First-principles data

Br/Si(100)-(2×1) (two Br per dimer, one on each atom), one impact of a neutral 25 eV Ar atom, incident along the normal, on a line that passes 0.53 Å from Si 2.5 Å below the top and 1.39 Å from Si 3.8 Å below the top, slab at 0 K, depths below the host's highest atom, negative above it
functional: r²SCAN molecular dynamics
remark: one trajectory, not a mean
distance between the projectile and the closest atom at time 464.7 fs: 3.88 angstrom